Calculated properties

When Ag$_{Si}$ in diamond cubic Si (charge -1, spin 1, about C3v symmetry, nucleus: Si with 4 Si at 2.36 Å, 7.69 Å from the atom with the most spin, mean of 6 alike) is calculated with r2SCAN on HSE06 geometries (remark: the ground state is unsure; the isotropic part lacks core polarization), the ²⁹Si Fermi contact term is -5.53 MHz and the ²⁹Si dipolar hyperfine coupling T (A∥ = a$_{iso}$ + 2T) is -1.01 MHz.